Simulation summary

We ran r²SCAN on a Ga atom (with a share of the trapped electrons; neighbours O at 1.88, 1.91 and 1.93 Å; nearest metal Zn at 2.51 Å; 1.46 Å from the defect) at an O vacancy (charge 0; the missing O was bonded to 1 In, 1 Ga and 1 Zn; nearest metals Ga at 1.5 Å, Zn at 1.7 Å, In at 2.3 Å, Zn at 3.0 Å and Zn at 3.2 Å) in amorphous InGaZnO4 with a low mass density of 5.24 g cm⁻³ (remark: not checked against measurements; a learned potential made the glass; the structure isn't a minimum in HSE06; with the core hole its sign may differ) and found that its initial-state Ga 1s binding-energy shift (relative to its element's mean in the defect-free film) is 0.21 eV and its initial-state Ga 1s binding-energy shift (relative to the same atom without the defect) is 0.12 eV.